gaseous AlC5H15N2, the monomer of Al2(NMe2)4(Me)2, from the crystal with space group P21/c, 4 formula units per primitive cell, hypothetical packing copied from the Ga analogue, an ordered model of a disordered crystal by rev-vdW-DF2 => lowest harmonic vibrational frequency 36 cm^-1